Calculated properties

formula & symmetry & system & functional & remark & result \\
\hline
GaAl7N8 & Cm & Ir on Ga's site, an ordered alloy & r2SCAN & the spin is unsure & Ir site-projected magnetic moment inside the PAW augmentation sphere, defect charge +1 0.55 μ_B; Ir site-projected magnetic moment inside the PAW augmentation sphere, defect charge 0 1.15 μ_B; Ir site-projected magnetic moment inside the PAW augmentation sphere, defect charge -1 1.76 μ_B; Ir site-projected magnetic moment inside the PAW augmentation sphere, defect charge -2 1.20 μ_B; Ir site-projected magnetic moment inside the PAW augmentation sphere, defect charge -3 0.66 μ_B \\
tetragonal MgSe$_{2}$Zn & P$\bar{4}$m2, No. 115 & Ir dopant on a Zn site (Ir$_{Zn}$), ordered alloy & r2SCAN+rVV10 & the spin is unsure & Ir site-projected magnetic moment inside the PAW augmentation sphere, defect charge 0 1.81 μ_B; Ir site-projected magnetic moment inside the PAW augmentation sphere, defect charge -1 1.22 μ_B \\